First-principles data

Ga2O3 with an amorphous structure, Ga atom (bonded to 4 O at 1.85 to 1.87 Å), pristine, quenched model 6
functional: HSE06 on r2SCAN geometries
remark: such values missed their lab check; a learned potential made the glass; the sign means little, as η is near 1
⁷¹Ga quadrupole coupling constant (C_Q): -18.9 MHz

amorphous indium gallium oxide with an atomic In:Ga ratio of 1:5, Ga atom (bonded to 5 O; 3.56 Å from the defect) at an O vacancy holding one H (charge -1; as H on metal; the missing O was bonded to 4 Ga; nearest metals Ga at 1.4 Å, Ga at 1.8 Å, Ga at 2.3 Å, Ga at 2.5 Å and Ga at 3.3 Å)
functional: r2SCAN
remark: such values missed their lab check; a learned potential made the glass; it may ionize in a larger cell; metals trap two of the electrons, and in HSE06 such forms are almost never as stable as charge +1; the sign means little, as η is near 1
⁷¹Ga quadrupole coupling constant (C_Q): -22.7 MHz
ηQ: 0.94

amorphous indium gallium oxide with an atomic In:Ga ratio of 1:2, Ga atom (bonded to 4 O; to 5 O without the defect; 2.55 Å from the defect) at an O vacancy (charge 0; the missing O was bonded to 2 In and 2 Ga; nearest metals Ga at 1.5 Å, In at 1.8 Å, In at 2.2 Å, Ga at 2.5 Å and Ga at 3.7 Å)
functional: LAK on r2SCAN geometries
remark: such values missed their lab check; a learned potential made the glass
⁷¹Ga quadrupole coupling constant (C_Q): 23.6 MHz

amorphous gallium zinc oxide with an atomic Ga:Zn ratio of 2:1, Ga atom (bonded to 4 O; 3.23 Å from the defect) at an O vacancy (charge +2; the missing O was bonded to 2 Ga and 2 Zn; nearest metals Ga at 2.2 Å, Zn at 2.4 Å, Ga at 2.4 Å, Zn at 2.7 Å and Zn at 2.8 Å)
functional: LAK on r2SCAN geometries
remark: such values missed their lab check; a learned potential made the glass
⁷¹Ga quadrupole coupling constant (C_Q): 16.9 MHz

amorphous gallium zinc oxide with an atomic Ga:Zn ratio of 5:1, Ga atom (bonded to 5 O; 3.51 Å from the defect) at interstitial H (charge -1; as a hydroxyl; nearest metals Zn at 2.5 Å, Ga at 2.5 Å, Ga at 2.6 Å, Ga at 2.6 Å and Ga at 2.8 Å)
functional: HSE06 on r2SCAN geometries
remark: such values missed their lab check; a learned potential made the glass; metals trap two of the electrons
⁷¹Ga quadrupole coupling constant (C_Q): 17.9 MHz